With B2GP-PLYP-D3(BJ)//ωB97X-D3(BJ), we obtain for the gas-phase dissociative electron attachment e⁻ + Hacac → CH3CCHC(O)CH3⁻ + OH (parent molecule: acetylacetone (enol)) (remark: not checked against measurements) a thermochemical threshold Eth(0 K) of 3.69 eV.

With HSE06 on r2SCAN geometries, we obtain for an O atom (bonded to 2 In and 1 Ga; 2.75 Å from the defect) at interstitial H (charge -1; as H on metal; nearest metals In at 1.9 Å, In at 1.9 Å, Zn at 3.0 Å, Ga at 3.3 Å and In at 3.4 Å) in amorphous indium gallium zinc oxide with an atomic ratio of In:Ga:Zn = 2:2:1 (remark: such values missed their lab check; a learned potential made the glass; usually not the lowest form at this charge) a nuclear quadrupole coupling constant C_Q of ¹⁷O of 4.95 MHz.

Calculations on a defect pair of a Zn-on-Ga antisite and a Zn-on-Ga antisite in monoclinic InGaZnO4 (indium gallium zinc oxide) (space group P2/m, monoclinic) (Ga and Zn ordered in rows, charge -1, spin 1/2, about Cs symmetry, nucleus: Ga with 5 O at 1.88 to 2.03 Å, 4.0 Å from the atom with the most spin, mean of 2 alike) with HSE06 (remark: the isotropic part lacks core polarization) yield a ⁶⁹Ga isotropic hyperfine coupling of -6.63 MHz and an axial hyperfine coupling constant b of ⁶⁹Ga (with A∥ = a + 2b) of 0.53 MHz.

With r2SCAN on r2SCAN+rVV10 geometries, we obtain for an unsupported 12-cation-layer (101) slab cleaved from ferroelectric o-Hf0.5Zr0.5O2 (Pca21) (polarization along the c axis, alternating Hf/Zr layers, bare surfaces) (remark: not checked against measurements) a total energy of the corresponding bulk phase relative to the bulk m-phase (P21/c) of 54.6 meV per cation.

With transition-state theory on r2SCAN+rVV10 (no better than guessing on published processes), we obtain for the initial uptake of (1-ethyl-1,4-cyclohexadiene)(ethylbenzene)ruthenium after the inhibitor pyridine (100 Pa; a full layer wherever it stays) on bare TiN(100) versus amorphous SiO2 with 4.1 OH per nm² (precursor at 10 Pa) (remark: this method missed its lab check on sticking probabilities; first steps on ideal surfaces, not a film's selectivity; one patch of a glass that a learned potential made; the limits are for a further step that takes 1 s or no time; the reference surface relaxed to a lower form; the slab has a lower form; this approach missed its lab check on selectivity; uptake on SiO2 is rough; uptake on TiN(100) may be too low) a lower-bound log₁₀ uptake-rate ratio, TiN(100)/SiO2, at 150 °C of -71.8, a lower-bound log₁₀ uptake-rate ratio, TiN(100)/SiO2, at 250 °C of -58.9, a lower-bound log₁₀ uptake-rate ratio, TiN(100)/SiO2, at 350 °C of -49.5, an upper limit of the common logarithm of the ratio of the uptake rate on the (100) surface of TiN to that on SiO2 at 150 °C of -67.4, an upper limit of the common logarithm of the ratio of the uptake rate on the (100) surface of TiN to that on SiO2 at 250 °C of -51.7 and an upper limit of the common logarithm of the ratio of the uptake rate on the (100) surface of TiN to that on SiO2 at 350 °C of -41.9.

With r2SCAN+rVV10, we obtain for PhSH adsorbed on bare Cu(111) (coverage 1.14 per nm², intact) a shortest bond from adsorbate S to surface Cu of 2.37 angstrom and a maximum change in S–C bond length upon adsorption of 0.013 angstrom.

With LAK on r2SCAN geometries, we obtain for Ga-site-doped GaAs (F-43m) with 8.1×10²⁰ Mg atoms per cm³ (3.7% of that sublattice) (periodic neutral impurities, r2SCAN lattice of the undoped host, spin-orbit coupling neglected) (remark: not checked against measurements) a doping-induced valence band edge shift (aligned at the host cores) of 0.072 eV, a spectral weight retained by the valence band edge of 96 %, a Mg contribution to the valence band maximum of 0.7 %, a doping-induced conduction band edge shift (aligned at the host cores) of 0.060 eV, a spectral weight PKm(k) of the conduction band edge state of 92 % and a magnesium character of the conduction band edge of 0.0 %.

With transition-state theory on optB88-vdW//r2SCAN+rVV10, we obtain for bis(ethylcyclopentadienyl)ruthenium adsorbed on a full inhibitor layer of aniline (bound by aniline + OH* → C6H6N* + H2O; 2.3 per nm²), less one molecule per cell, on m-ZrO2(-111) hydroxylated with 4.5 bridging OH nm⁻² (1.33 nm² surface unit cell) (remark: not checked against measurements; with estimated vibrations) an activation energy of non-dissociative desorption at 250 °C (Arrhenius) of 1.35 eV, a log10 of the first-order rate constant for molecular desorption in s⁻¹ at 150 °C of 2.1, a log10 of the first-order rate constant for molecular desorption in s⁻¹ at 250 °C of 5.2 and a log10 of the first-order rate constant for molecular desorption in s⁻¹ at 350 °C of 7.3.

Calculations on the gas-phase reaction Co(MeCp)2 → Co(MeCp) + MeCp with ωB97M(2)//PBE0-D3(BJ) (remark: not checked against measurements; far from the other functionals; a ground state's spin is unsure) yield a BDE at 298 K of 466.1 kJ mol⁻¹.

Calculations on a pair of neutral Na and Al atoms in vacuum (for the lowest-energy unrestricted determinant found) with scalar-relativistic r2SCAN yield a ⟨S²⟩ at 0.1 Å of 0.00, a ⟨S²⟩ at 0.125 Å of 0.00, a ⟨S²⟩ at 0.15 Å of 0.00, a ⟨S²⟩ at 0.2 Å of 0.00, a ⟨S²⟩ at 0.25 Å of 0.00 and a ⟨S²⟩ at 0.3 Å of 0.00.

With r2SCAN-D4//ωB97X-D3(BJ), we obtain for neutral loss of CO on electron ionization of gaseous RuH(CO)4 (products: RuH(CO)3⁺ + CO + 2 e⁻) (remark: not checked against measurements) a thermochemical threshold Eth(0 K) of 9.09 eV.

With PBE0-D3(BJ)/SMD//B3LYP-D4, we obtain for the breaking of the Si-O bond by H2O attack on Si(CH3)2(OH)-OSi(OH)3 (a molecular model of low-k organosilicate) in aqueous media (associative reaction in pure water with 3 more waters included explicitly) (remark: this method missed its lab check; the change with temperature is unreliable) a log10 of the pseudo-first-order Eyring rate constant per bond in s⁻¹ at 80 °C in pure water of -7.5 and a log10 of the pseudo-first-order Eyring rate constant per bond in s⁻¹ at 160 °C in pure water of -5.6.

Calculations on an isolated pair of neutral Ar and Bi atoms (lowest electronic state found) with scalar-relativistic r2SCAN yield an ε_HOMO(R = 0.7 Å) of -3.60 eV, an ε_HOMO(R = 0.8 Å) of -2.84 eV, an ε_HOMO(R = 0.9 Å) of -3.28 eV, an ε_HOMO(R = 1 Å) of -3.36 eV, an ε_HOMO(R = 1.1 Å) of -3.40 eV and an ε_HOMO(R = 1.2 Å) of -3.40 eV.

Calculations on CH3CH(CH)CH3 adsorbed on Al/Ni-terminated NiAl(110) with rev-vdW-DF2 (remark: this method missed its lab check) yield a formation energy relative to CH4(g) and H2(g) of 3.16 eV.

With optB88-vdW//rev-vdW-DF2, we obtain for the reaction AlH2(iPr-amd)* → AlH2* + iPr-amd* on Al-terminated θ-CuAl2(001) (iPr-amd: N,N'-diisopropylacetamidinate) (remark: this method puts whole depositions too far uphill) a ΔE_rxn (species adsorbed separately) of 0.06 eV.

With r2SCAN+rVV10, we obtain for the removal of one surface atom as SiI4(g) on H-terminated Si(111) surface, one H atop each top Si atom, after I substitution of 5.2 H nm⁻² (surface unit cell of 1.15 nm²) (remark: not checked against measurements; an upper bound) a minimum removal energy over the sites sampled, any ligands coming from the surface of 6.98 eV.